Simulation summary

With DD-RSH-CAM, we obtain for a Pd-on-vanadium substitution in tetragonal LaVO₄ (space group I4₁/amd) (1 in every 6 substituted) a theoretical energy gap between occupied and unoccupied states of 3.873 eV, a total magnetic moment per cell of 1 Bohr magnetons and a maximum atom-resolved spin moment of 0.187 Bohr magnetons. Calculations on a (010)-oriented YMoN₃ surface (space group P2₁/m) (3.6-Å-thick slab) with PET-OMat-S (machine-learned potential) yield a surface energy γ of 0.9 J m⁻². With r2SCAN, we obtain for a neutral Mn antisite on the Ti site in Ti₂WMn₃ (space group P4/mmm) (24-atom cell, μi = μi(pure element)) (remark: doubtful) an E_f of 0.9 eV. With PBEsol, we obtain for a (100)-oriented W₇Ag surface (space group Cmmm) (6.3-Å-thick slab) a surface energy γ of 3.6 J m⁻². Calculations on a (100)-oriented ordered InGaS₂.₅Se₀.₅ surface (space group C2) (18.6-Å-thick slab) with HSE06 (remark: doubtful: the cells may differ in a second way, such as a distortion that only some of them made, so their differences needn't come from the stated change) yield a theoretical lowest direct band-gap energy E_dir of 1.939 eV. Calculations on a Se-on-P substitution (next to 3 Al and 1 In) in InAl₂P₂Sb (space group Cm) (1 in every 12 substituted) with r2SCAN+D4 yield a theoretical largest spacing between adjacent energy levels near the Fermi level of 1.365 eV and a theoretical energy gap between occupied and unoccupied states of 0.000 eV. Calculations on a Sc-on-Hf substitution (14-fold site) in Hf₂NiCu₃Al₂ (space group P3m1) (1 in every 8 substituted) with PET-MAD-S 1.6 (machine-learned potential) yield a substitution energy of -0.1 eV. With HSE06, we obtain for a freestanding sheet of Sn₄PtS₃Se₇ (space group Cm) (1L) (remark: doubtful) an average electron effective mass of 0.42 mₑ. With HSE06, we obtain for the (110) surface of CdCN2 (space group I-42d) (6.9 Å film) an ionisation energy of 6.7 eV. Calculations on AgZnPS₂O₂ (space group C2) with LMBJ yield an average electron effective mass of 0.83 mₑ. Calculations on ordered Mg₀.₅Zn₀.₅Te (space group Pmn2₁) with vdW-DF3-opt1 yield a theoretical E_gap of 1.7 eV. Calculations on a Cr-on-W substitution in WTi₂SiC₄ (space group P3m1) (1 in every 4 substituted) with HSE06 yield a total magnetic moment per cell of 2.009 Bohr magnetons and a maximum atom-resolved spin moment of 2.213 Bohr magnetons. With PBEsol, we obtain for the (11-20) surface of CoNiCu2 (space group P-6m2) (7.4 Å film) a theoretical E_gap of 0.0 eV. Calculations on Ni substituting for Zn (next to 4 Al, 4 Hf and 4 Zn) in Hf2Zn3Al3 (space group Pmmm) (1 in 12) with r2SCAN (remark: doubtful: the average over energy may be far from the value at the Fermi level itself, and can even change the other way) yield an electronic DOS in a window of about ±0.4 eV centered on the Fermi energy of 0.296 states/eV per atom. Calculations on a (110)-oriented CaSc₂In₃ surface (space group P4/mmm) (10.1-Å-thick slab) with HSE06 (remark: doubtful: it includes the strain energy of another functional's geometry) yield a surface energy γ of 0.8 J m⁻². With r2SCAN+rVV10, we obtain for ZrSn₂Se₆ (space group P3̄m1) a theoretical largest spacing between adjacent energy levels near the Fermi level of 0.691 eV and a theoretical energy gap between occupied and unoccupied states of 0.691 eV. Calculations on Zr6Sn2Ge (space group P-62m) with PBEsol yield a ΔEf of -0.7 eV atom⁻¹. With PBEsol, we obtain for the (100) surface of EuCoGe3 (space group I4mm) (6.4 Å film) a work function Φ of 4.1 eV. With r2SCAN+rVV10, we obtain for the (11-20) surface of B4PAs2Sb (space group R3m) (8.5 Å film) (remark: doubtful) a theoretical lowest direct band-gap energy E_dir of 0.780 eV. Calculations on a freestanding sheet of In₂Te₅ (space group C2/m) (4L) with HSE06+D3 yield an average nearest-neighbor distance of 2.804 angstrom, a thickness d from the bottommost to the topmost atom of 24.55 angstrom and an average spacing between adjacent layers of 6.841 angstrom. With PBEsol, we obtain for a (100)-oriented Pt₂CuIn surface (space group I4/mmm) (8.1-Å-thick slab) an electronic DOS in a window of about ±0.2 eV centered on the Fermi energy of 0.439 states/eV per atom. With PET-OMat-S (machine-learned potential), we obtain for Be2Zn2TeS3 (space group Cm) a mean atomic volume of 19 A^3/atom. With PET-OMAD-S (machine-learned potential), we obtain for Pd₂CuSn₄ (space group R3̄m) a GH of 27.68 GPa, a VRH Young's modulus of 75.45 GPa, an elastic stiffness constant C11 of 117.8 GPa, an elastic stiffness constant C12 of 80.28 GPa, an elastic stiffness constant C13 of 70.22 GPa and an elastic stiffness constant C33 of 149.8 GPa. With HSE06, we obtain for a Zr-on-Hf substitution (6-fold site) in Hf₅Si₄ (space group P4₁2₁2) (1 in every 20 substituted) a substitution energy of -0.2 eV.